Calculated properties

DFT (r2SCAN) gives O trapped at a vacancy of B in HfB2 (space group P6/mmm) (O next to 1 B) a shortest oxygen-boron distance of 1.40 Å and a distance from O to the nearest ideal B lattice site (vacant) of 0.74 Å.

r2SCAN-D4//ωB97X-D3(BJ) gives the gas-phase oxygen transfer Ir(hfac)(CO)2 + N2O → IrO(hfac)(CO)2 + N2 (hfac: hexafluoroacetylacetonate) (remark: the same calculation in ωB97M-V missed its lab check on activation energies; a far lower saddle may exist) a 298 K enthalpy of the transition structure for elementary step 2 of 2 on the singlet PES relative to infinitely separated reactants of 165.6 kJ/mol.

DD-PBE0 on HSE06 geometries gives Mg on Ga's site next to Mg on Ga's site in zinc-blende GaP (space group F-43m) (charge -1, spin 1/2, about C2v symmetry, nucleus: Ga with 4 P at 2.33 to 2.37 Å, 4.47 Å from the atom with the most spin, mean of 4 alike) (remark: probably depends on the cell's size) a Voronoi atomic spin population ρ of 0.000 electrons.

DFT (r2SCAN) gives Cl on O's site in amorphous In-Ga oxide (In:Ga = 1:5) (mean over sites) (remark: a learned potential made the glass; not checked against measurements; some of its traps are shallow in r2SCAN, and may ionise in a larger cell) a transition level ε(+1/-1) measured down from the CBM of -0.74 eV.

DFT (r2SCAN) gives an In atom (bonded to 5 O; to 6 O without the defect; 2.30 Å from the defect) at an O vacancy (charge +2; the missing O was bonded to 3 In and 1 Ga; nearest metals In at 2.3 Å, In at 2.3 Å, Ga at 2.5 Å, In at 2.9 Å and Ga at 3.6 Å) in amorphous In-Ga oxide (In:Ga = 1:2) (remark: not checked against measurements; a learned potential made the glass; includes a lasting rearrangement of the glass; without the cell's charged background, about 0.2 eV higher per unit of positive charge; with the core hole its sign may differ) a ΔEB(In 1s, initial state) with respect to the pristine-film In average of 0.45 eV and a defect-induced initial-state shift in the In 1s binding energy of the same atom of 0.19 eV.

r2SCAN+rVV10 with HSE06 band edges predicts that P incorporated on the Al sublattice in ordered AlSb0.75As0.25 (space group P-43m, #215) (ordered alloy) (remark: spin-orbit coupling matters here, and is left out; a charge may not be stable) has a transition level ε(+2/+1) measured from the VBM of 0.28 eV and a transition level ε(+2/+1) measured down from the CBM of 1.15 eV.

PBEsol on HSE06 geometries gives an O vacancy with added N (charge +4; spin moment 1 μB; 0.4 Å into the amorphous Al2O3 from the interface; nearest its centre are N at 0.0 Å, O at 1.3 Å and O at 1.5 Å) in a stack of a-Al2O3 on a-InGaZnO4 (remark: atoms' shifts narrowly missed their lab check; one small model of the interface; includes a wider rearrangement of the stack; an unsure alignment; atoms move off their sites; the passivant doesn't stay bonded at the defect) a defect-induced initial-state O 1s binding-energy shift for one atom 3.6 Å from the defect center (lower-valued of 2 site types at that distance) of 0.35 eV, a change in O 1s binding energy on introducing the defect (initial-state model, single atom, higher in value of 2 kinds of site 3.6 Å from the defect centre) of 1.05 eV, a defect-induced initial-state ΔEB(Al 2p) for one atom at a distance of 3.6 Å from the defect center of 0.76 eV and a defect-induced initial-state ΔEB(O 1s) for one atom at a distance of 3.7 Å from the defect center of 0.42 eV.

DFT (r2SCAN) gives Ga impurity at the coincidence interface of (110)-oriented Mo and (0001)-oriented Ru (solute on the most open Mo site, interfacial coverage 1 atom / 1.05 nm², surface cells matched 15:16, rotation 24.7°, Ru strained 3% and 0.9%) (remark: not checked against measurements; an idealized interface, with no sites tried inside the Ru) a segregation energy relative to a substitutional site in bulk Mo (negative = favorable segregation) of -0.38 eV.

RPBE//rev-vdW-DF2 predicts that the reaction 1/3 Al(CH3)3(g) + CoCl2(g) → Co(s) + 1/3 AlCl3(g) + CH3Cl(g) (remark: this method missed its lab check, putting depositions too far uphill) has a reaction energy from total electronic energies of -1.66 eV, a ΔG at 200 °C with each gas at 1 bar of -1.35 eV, a ΔG at 300 °C with each gas at 1 bar of -1.30 eV and a ΔG at 400 °C with each gas at 1 bar of -1.24 eV.

binary-encounter-Bethe (BEB) theory on G0W0 levels//ωB97X-D3(BJ) gives gaseous AlF3(PMe3) (name: trifluoro(trimethylphosphine)aluminium) (remark: not checked against measurements) a total electron impact ionisation cross-section at 12 eV of 0.0951 Å², a total electron impact ionisation cross-section at 15 eV of 0.773 Å², a total electron impact ionisation cross-section at 20 eV of 4.36 Å², a total electron impact ionisation cross-section at 30 eV of 10.3 Å², a total electron impact ionisation cross-section at 50 eV of 15.8 Å² and a total electron impact ionisation cross-section at 70 eV of 17.4 Å².

ωB97M-V//ωB97X-D3(BJ) gives the gas-phase ion-pair formation e⁻ + Ti(NMe2)3(OSiH3) → Ti(NMe2)3⁺ + SiH3O⁻ + e⁻ (remark: not checked against measurements) a 0 K thermochemical threshold energy of 7.83 eV.

r2SCAN with half a core hole gives an O atom (of a hydroxyl; neighbours Zn at 1.91 Å (which has 4 O), In at 2.30 Å (6 O); H at 0.976 Å; 0.98 Å from the defect) at interstitial H (charge +1; as a hydroxyl; nearest metals Zn at 2.4 Å, In at 2.6 Å, In at 2.8 Å, In at 2.9 Å and In at 3.0 Å) in amorphous indium-zinc oxide (2:1 In:Zn) (1 eV broadening, energies calibrated against the measured ZnO peak) (remark: such values missed their lab check; a learned potential made the glass; the structure isn't a minimum in HSE06) an O K-edge absorption threshold (taken at a cross-section of 0.25 Mb) of 533.07 eV, an O K-edge XAS centroid (528–548 eV) of 539.91 eV, a position of the 1st of 3 absorption peaks at the O K edge of 535.6 eV, an energy of the 2nd of 3 maxima in the oxygen K-edge X-ray absorption spectrum of 537.8 eV and a hν at O K-edge XAS peak 3 of 3 of 540.6 eV.

HISS predicts that substitutional carbon (C_O) with additional hydrogen near the a-SiO2/a-InGaZnO4 heterointerface (6.7 Å into the a-InGaZnO4 from interface 2) (remark: one site in one model; a metastable level in HSE06; the glass itself may hold the carrier; the passivant doesn't stay bonded at the defect; a nearby site is lower; a lower state of another sort isn't counted; includes a wider rearrangement of the stack; an unsure charge correction; its depth differs with its charge; the same calculation in HSE06 missed its lab check) has a Fermi level above the amorphous InGaZnO4 VBM at which charge states +7 and +5 have equal formation energy of 3.26 eV.

RPBE on r2SCAN geometries predicts that Mo migration by the interstitial mechanism in ZrC (space group Fm-3m) (remark: not checked against measurements) has an activation energy for migration in three dimensions of 0.78 eV and a highest saddle-point energy along the Mo diffusion path relative to bulk Mo of 8.99 eV.

rev-vdW-DF2 with HSE06 band edges gives Rh incorporated on the Mg sublattice in rutile MgF2 (chemical potentials referenced to the elemental phases) (remark: not checked against measurements) an E_form (EF at midgap) of 8.11 eV and an equilibrium charge state for a mid-gap Fermi level of 1 e.

r2SCAN+rVV10 gives an O atom (in C5H7O2; bonded to C, and to 2 W of the surface) of the adsorbed product of the step Cu(acac)2 → Cu(acac)* + acac* on bare W(110) surface (at a coverage of 0.88/nm²) (remark: the product may have lower forms) an O–C bond length of 1.40 Å, a distance from O to the nearest surface W atom of 2.11 Å, a d_max(O–W) to the surface of 2.18 Å and a vertical distance above the highest heavy atom of the adsorbate-free surface of 1.7 Å.

optB88-vdW on rev-vdW-DF2 geometries predicts that an ordered monolayer of the sulfonic acid C12H26O3S (R-SO3H → RSO3* + ½ H2, R = dodecyl) on clean gold (111) surface (3.92 molecules per square nanometre, with 2 in the computational cell) (remark: not checked against measurements; without the herringbone reconstruction) has a per-molecule reaction energy ΔEr (from the uncoated surface and gaseous reactant, ΔEr < 0 favorable) of -1.49 eV.

hybrid DFT (HSE06) predicts that interstitial H near the interface of HfO2/SiO2 on Si0.5Ge0.5(001) strained to Si (1.3 Å into the amorphous SiO2 from interface 1, the upper (001) face of Si0.5Ge0.5 against SiO2, bonded to 1 Si at charge +1, bonded to 1 Si at charge -1) (remark: one site in one model; a metastable level; its rebonding leaves an atom further out short of a bond; not converged with the cell's size; this method missed its lab check) has a defect level above the Si0.5Ge0.5 VBM for a change of charge from 0 to +1 with atoms frozen in the initial-state geometry of 0.00 eV, a reorganization energy in the final charge state, q = 0 → +1 of 0.09 eV and a ΔQ between the relaxed geometries of charge states +1 and 0 of 2.5 amu^½ Å.

rev-vdW-DF2//r2SCAN+rVV10 predicts that the etch step *AlF + *N + HF(g) + H2O(g) → *AlF-F + *N-H + H2O(g) (HF splitting its H-F bond over AlF and N, with H2O as the proton's relay) on AlN(0001), with three F for every four top Al atoms (starting coordination of one N at the site: 4 Al at 1.91, 1.93, 1.94, 1.95 Å, A_cell = 1.00 nm²) (remark: not checked against measurements; other bonds change too; the polar slab has an unscreened field) has an energy of the separated products relative to the separated reactants for the best site found of -1.22 eV.

RPBE at r2SCAN's lattice gives Pt on Si's site next to S on Si's site in diamond cubic Si (space group Fd-3m) (charge -2, C1 symmetry) a S–Si separation averaged over 2 neighbours of the defect's sulfur atom (64-site supercell, single-k-point sampling) of 2.129 Å.

r2SCAN+rVV10 on rescaled r2SCAN geometries predicts that B interstitial migration in V2AlC (space group P63/mmc, #194) (remark: not checked against measurements) has a 3D migration energy barrier Em without zero-point correction of 2.81 eV and an activation energy for three-dimensional migration including r2SCAN zero-point energy of 2.85 eV.

ωB97M-V/SMD//B3LYP-D4 predicts that solution-phase Si–Br scission by HF (halogen-etched silicon model cluster Si(SiH3)3–Br, water as solvent) (plus 3 explicit H2O, etchant conc. 1 M, proceeding associatively) (remark: this method missed its lab check; no saddle was found, so a constrained structure stands in for it) has an Eel(TS2, Si–Br cleavage) − Eel(separated reactants) of -62.6 kJ/mol.

DD-RSH-CAM gives Er on Al's site in α-Al2O3 (space group R-3c) (remark: this charge state isn't settled) a shortest Er–O separation, defect charge +2 of 2.01 Å and an Er off-site displacement, q = +2 of 0.49 Å.

DFT (r2SCAN) predicts that an O interstitial adjacent to an O interstitial in β-Si3N4 (total spin moment of 0 μB in the 0 charge state and 1 μB in the -1 charge state, with a metastable structure in the -1 charge state) (remark: a lower electronic state was found; such energies were too low in their lab check) has a vertical emission energy for radiative capture of an electron by the defect in charge state 0 of 2.15 eV, a vertical optical ionization energy, electron to the conduction band, initial charge state -1 of 4.61 eV, a vertical emission energy for radiative capture of a hole by the defect in charge state -1 of 0.38 eV and a vertical photoionization energy for hole emission from charge state 0 of 2.84 eV.